First-principles data

Task: estimate the transition-state theory with Eckart tunneling on ωB97M-V//ωB97X-D3(BJ) result for the gas-phase abstraction TiCpCl3 + H → TiCpCl2 + HCl (remark: not checked against measurements).
Answer: log10 of the reaction probability per collision (100 °C, high-pressure limit) -6.0, log10 of the reaction probability per collision (200 °C, high-pressure limit) -5.3, log10 of the reaction probability per collision (300 °C, high-pressure limit) -4.8 and log10 of the reaction probability per collision (400 °C, high-pressure limit) -4.5

Q: What does r2SCAN+rVV10 give for a free-standing (011) film of 8 cation layers cut from polar orthorhombic (Pca21) Hf0.5Zr0.5O2 (polar axis c, Hf and Zr in alternate planes, with 1 × (F⁻ added on the positive face and H⁺ added on the negative face) per 37 Å² cell) (remark: not checked against measurements; sensitive to the arrangement of H; the k-mesh can miss a band edge)?
A: The ionisation energy (polarization's positive face) is 8.28 eV, the ionisation energy (polarization's negative face) is 5.80 eV, the electron affinity (polarization's positive face) is 4.29 eV, the electron affinity (polarization's negative face) is 1.80 eV and the calculated band gap (counting any surface states) is 4.00 eV.

Task: estimate the RPBE result for a lone Ag adatom at an A-type step edge on the Ag(111) surface.
Answer: energy at the step's foot relative to the terrace -0.335 eV

Task: estimate the r2SCAN+rVV10 result for the etch step (*N)2SiF2 + H2O(g) → (*N)SiF2(OH) + *NH (H2O breaking the Si-N back bond; once the site has reacted with 1 HF) on amorphous Si3N4 with 4.3 NH2 and 4.3 NH per nm² (at the Si that starts bonded to F at 1.59, F at 1.61, N at 1.73 and N at 1.75 Å, whose 1.73 Å bond breaks, 1.16 nm² cell) (remark: one patch of a glass that a learned potential made; one site of one small amorphous model; the surface is metastable, as it has a lower form).
Answer: zero-point correction to the activation barrier (from the adsorbed state) -0.09 eV, zero-point correction to the transition-state energy (relative to the separated reactants) 0.00 eV and zero-point correction to the adsorption energy before reaction 0.09 eV

Task: estimate the HSE06 result for an O vacancy–N complex near the amorphous Al2O3/bixbyite In2O3(001) interface (2.4 Å into the bixbyite In2O3 from interface 1) (remark: one site in one model; this method missed its lab check).
Answer: isotropic N-14 hyperfine coupling of the atom with the most spin (charge state +2) 32.4 MHz

Task: estimate the RPBE//r2SCAN+rVV10 result for hydroxylated α-cristobalite SiO2(101) (4.9 single silanols/nm²) after adsorption of 1.2 HF/nm² (1.63 nm² cell).
Answer: shift of the vacuum level from the unmodified surface (against the potential deep in the slab) 0.30 eV

Q: What does B2GP-PLYP-D3(BJ)//ωB97X-D3(BJ) give for the gas-phase dissociative ionization e⁻ + guan → CH3CHNC(N(CH3)2)NCH(CH3)2 + CH3⁺ + 2 e⁻ (parent molecule: the neutral radical of the N,N'-diisopropyl-2-dimethylamidoguanidinato ligand) (remark: not checked against measurements)?
A: The thermochemical threshold energy at 0 K is 10.49 eV.

Q: What does r2SCAN+rVV10 give for the reaction In(C2H5)2* + F* → In vacancy + InF(C2H5)2(g) at a top In atom (originally bonded to 3 O and 3 F) on fluorinated bixbyite In2O3(111), with 3.4 F per nm² (1.78 nm² cell) (remark: not checked against measurements; a state may be metastable)?
A: The desorption energy of the etch product is 2.52 eV.

Task: estimate the ωB97M-V//ωB97X-D3(BJ) result for gaseous CH3CH2OSi(OCH2CH3)CH2CH2CH2NH2 (remark: not checked against measurements).
Answer: adiabatic ionization energy (the cation is rearranged) 3.59 eV

Task: estimate the HSE06+rVV10 on r2SCAN+rVV10 geometries result for one Au atom on free-standing monolayer 1H-WSe2 with O in place of one Se of the upper face (remark: not checked against measurements).
Answer: barrier to pass through the sheet from where it lands (from above) 3.88 eV and barrier to pass through the sheet from where it lands (from below) 3.88 eV

Q: What does LAK ΔSCF on r2SCAN geometries give for an In atom (neighbours O at 1.97, 2.01, 2.07 and 2.20 Å; nearest metal Ga at 2.75 Å; 3.32 Å from the defect) at an O vacancy (charge +2; the missing O was bonded to 2 In and 1 Zn; nearest metals Zn at 2.8 Å, In at 2.9 Å, Zn at 3.2 Å, In at 3.3 Å and Ga at 3.6 Å) in low-density a-InGaZnO4 model with ρ = 5.53 g·cm⁻³ (remark: not checked against measurements; a learned potential made the glass; without the cell's charged background, about 0.2 eV higher per unit of positive charge)?
A: The core-level In 3d binding-energy shift (relative to its element's mean in the defect-free film) is 0.15 eV.

Q: What does transition-state theory on HSE06-D3(BJ)//r2SCAN+rVV10 with a CCSD(T) cluster correction give for the reaction SiH2Cl2(g) → SiHCl2* + H* (dissociative adsorption) at the two atoms of one dimer (bare Si and bare Si) on otherwise Br-covered Si(001)-2×1 (2.36 nm² cell) (remark: r2SCAN+rVV10 missed its lab check on barriers)?
A: The log10 of the rate constant of crossing the barrier in s⁻¹ (from the adsorbed state, 800 °C) is 9.8 and the log10 of the rate constant of crossing the barrier in s⁻¹ (from the adsorbed state, 1000 °C) is 10.2.

Task: estimate the RPBE on rescaled r2SCAN geometries result for B at a vacancy trap on the Ti sublattice of titanium(IV) carbide (TiC) [Fm-3m] (remark: not checked against measurements; the lone vacancy reconstructs, with host C displaced off the lattice sites).
Answer: log10 of the vacancies per host atom needed to trap half of the B (100 °C) -34.0, log10 of the vacancies per host atom needed to trap half of the B (400 °C) -19.2 and log10 of the vacancies per host atom needed to trap half of the B (800 °C) -12.3

Task: estimate the r2SCAN with HSE06 band edges result for Sn on Bi's site in Aurivillius-phase SrBi2Ta2O9 [Cmc21] (remark: the host's gap is unsure; this method missed its lab check).
Answer: transition level above valence band (+1/-1) 2.41 eV and transition level below conduction band (+1/-1) 1.36 eV

Task: estimate the HISS result for V_O defect in amorphous In-Ga-Zn oxide, In/Ga/Zn = 1/3/6 (remark: a learned potential made the glass; not checked against measurements).
Answer: standard deviation over sites of the lowest single-hop barrier (charge +2, the vacancy moves) 0.36 eV

Q: What does ωB97M-V//ωB97X-D3(BJ) give for the electron-attachment-induced cleavage of vapor-phase H2NO into neutral NH2 and the atomic oxygen anion (remark: not checked against measurements)?
A: The thermochemical threshold energy at 0 K is 2.45 eV.

Task: estimate the RPBE//rev-vdW-DF2 result for SiH2 adsorbed on Si-terminated tetragonal MoSi2(112) (remark: the same calculation in rev-vdW-DF2 missed its lab check).
Answer: formation energy (against SiH4(g) and H2(g)) -0.24 eV

Task: estimate the r2SCAN + transition-state theory result for H_i defect in amorphous In-Ga oxide, cation ratio In:Ga = 1:1 (180-atom sample no. 5) (remark: a learned potential made the glass; not checked against measurements).
Answer: ratio of the proton's diffusivity to the deuteron's (at 100 °C) 2.3, ratio of the proton's diffusivity to the deuteron's (at 200 °C) 2.0, ratio of the proton's diffusivity to the deuteron's (at 300 °C) 1.7 and ratio of the proton's diffusivity to the deuteron's (at 400 °C) 1.6

Q: What does r2SCAN-D4//ωB97X-D3(BJ) give for gaseous MnCl(CO)2 (name: dicarbonylchloromanganese) (remark: not checked against measurements)?
A: The vertical ionization energy is 7.82 eV, the adiabatic ionization energy is 7.50 eV and the vertical electron affinity is 1.58 eV.

Q: What does r²SCAN give for tantalum(III) nitride (TaN) [P-6m2] (WC-type structure, in shear on (0001) along [1-100], other stresses relaxed)?
A: The distance between the Ta-N neighbours that the load stretches most (at 15.9% shear strain) is 2.535 Å, the distance between the Ta-N neighbours that the load stretches most (at 17.5% shear strain) is 2.593 Å, the distance between the Ta-N neighbours that the load stretches most (at 19.2% shear strain) is 2.654 Å and the distance between the Ta-N neighbours that the load stretches most (at 21% shear strain) is 2.717 Å.

Task: estimate the scalar-relativistic PBE0 result for an isolated Se⁰–Xe⁰ atom pair (lowest electronic state found, spin-unrestricted) (remark: unlike r2SCAN's).
Answer: net number of unpaired spins (0.45 Å apart) 2

Q: What does HSE06 give for a vacancy on an O site in a stack of m-HfO2(010) with W(110) electrodes on both sides (4.4 Å from the electrode's outer plane at interface 2, in the monoclinic HfO2, at a site bonded to 3 Hf, 9.4×10¹³ per cm²) (remark: one site in one model; only metastable here)?
A: The number of Bader electrons that the electrode gains from the defect is 0.50 and the shortest distance across the vacancy, Hf-Hf is 3.59 Å.

Q: What does PBEsol + Boltzmann transport give for body-centred cubic molybdenum (211) surface carrying one carbon adatom per surface cell (146 Å² surface cell) (remark: the same calculation in r2SCAN missed its lab check)?
A: The diffuseness 1 - p of electron scattering (share of drift momentum lost, 0 if specular) is 0.618, the added resistivity times thickness per surface of a thick film (averaged over current directions) is 6.89 μΩ cm nm, the added resistivity times thickness per surface of a thick film (current along [1-1-1]) is 5.95 μΩ cm nm, the added resistivity times thickness per surface of a thick film (current along [01-1]) is 7.82 μΩ cm nm, the diffuse-scattering cross-section per defect is 27.9 Å² and the rise in resistivity times thickness over the clean surface's, scaled to one defect per nm² is 3.11 μΩ cm nm.

Q: What does PBEsol with a finer k-mesh on r2SCAN+rVV10 geometries give for a short-circuited Rh(111)/Hf0.5Zr0.5O2(111)/Rh(111) capacitor with the film in the ferroelectric Pca2_1 phase (6 cation planes thick, ordered alloy, fcc Rh strained to fit the film, abrupt single-domain model, polarization counted from cubic fluorite, polarized from bottom to top, with one O vacancy just under cation plane 6 from the bottom (by its place in the cubic fluorite), on a site that is threefold in the bulk, one per 45 Å², neutral cell) (remark: not checked against measurements)?
A: The vacancy formation energy (relative to O2 at 0 K, uncorrected) is 4.38 eV.

Q: What does RPBE on rescaled r2SCAN geometries give for a suspended (110)-oriented film, 0.63 nm in thickness, of ruthenium monoaluminide (RuAl) [Pm-3m] (3 atomic layers, with 7.9 N atoms/nm² adsorbed in an ordered layer on the top face, 300 K, current along [001]) (remark: not checked against measurements)?
A: The ballistic conductance per width is 6.35 G₀/nm, the ballistic conductance per cross-sectional area is 0.768 ×10¹⁵ S/m², the ratio to the bulk's ballistic conductance per area is 0.619, the ratio to the bulk's conductivity (at the same constant relaxation time) is 0.362 and the ratio to the clean film's ballistic conductance (along the same crystal direction) is 0.761.

Task: estimate the CCSD(T)//ωB97X-D3(BJ) result for the gas-phase dissociative electron attachment e⁻ + GeH3I → GeH2I⁻ + H (remark: not checked against measurements).
Answer: thermochemical threshold energy at 0 K 0.94 eV

Q: What does ωB97X-D3(BJ) give for gas-phase silyl group transfer between WF6 and SiH2Cl2 producing W(SiHCl2)F5 and HF?
A: The reaction entropy at 298 K and 1 bar is -0.2 J/(mol K) and the zero-point contribution to the reaction enthalpy is -1.6 kJ/mol.

Q: What does DD-PBE0 give for N occupying the oxygen site in amorphous 5:1:3 In-Ga-Zn oxide (at an O site originally bonded to Zn at 2.06 Å, In at 2.09 Å, In at 2.12 Å, In at 2.46 Å, Fermi level at the conduction band minimum, against ½N2 and ½O2) (remark: a learned potential made the glass; not checked against measurements, and a related check on crystals missed; one site in one model)?
A: The formation energy (charge +1) is 5.63 eV and the formation energy (charge -1) is 3.92 eV.

Task: estimate the LDA result for wurtzite GaN with substitutional Ca on 6.25% of cations, charge-compensated by N vacancies on 2.08% of the N sublattice (stress-free, one quasi-random Ga45Ca3N47 cell) (remark: the same calculation in r2SCAN+rVV10 missed its lab check).
Answer: optical permittivity perpendicular to c 6.08 and optical permittivity along c 6.22

Q: What does PBE0-D3(BJ)//ωB97X-D3(BJ) give for gaseous RuHCl3 (name: trichlorohydridoruthenium) (remark: not checked against measurements; a ground state's spin is unsure)?
A: The vertical ionization energy is 9.42 eV, the adiabatic ionization energy (the cation is rearranged) is 9.41 eV, the vertical electron affinity is 2.69 eV, the adiabatic electron affinity is 3.31 eV and the anion vertical detachment energy is 3.51 eV.

Task: estimate the optB88-vdW//rev-vdW-DF2 result for hydrogen loss from adsorbed CH2OH (CH2OH* → HCHO* + H*) on the Ni/Si-terminated NiSi(010) slab with bulk axes b < a < c (remark: not checked against measurements).
Answer: reaction energy (each species adsorbed separately) -0.89 eV

Q: What does r2SCAN ΔSCF give for C on O's site next to C on O's site in monoclinic HfO2 [P21/c] (charge 0, on the O site with 4 Hf at 2.14 to 2.25 Å and the O site with 3 Hf at 2.04 to 2.14 Å, atom: C with 1 C at 1.39 Å and 4 Hf at 2.14 to 2.49 Å, part of the defect) (remark: such values missed their lab check)?
A: The core-level C 1s binding-energy shift (relative to interstitial C at charge +4) is -9.36 eV, the initial-state part of the C 1s shift (relative to interstitial C at charge +4) is -8.11 eV and the final-state (screening) part of the C 1s shift (relative to interstitial C at charge +4) is -1.25 eV.